zinc-blende GaAs (F-43m), Sn on Ga's site next to a vacancy of As, charge +2, atom: Sn with 3 As at 2.69 to 2.70 Å, part of the defect by PBEsol ΔSCF on r2SCAN geometries (remark: such values missed their lab check, which had only other elements; one k-point can split like atoms by about 0.3 eV) → Sn 3d BE shift referenced to the tin-on-gallium defect with charge +1 -0.32 eV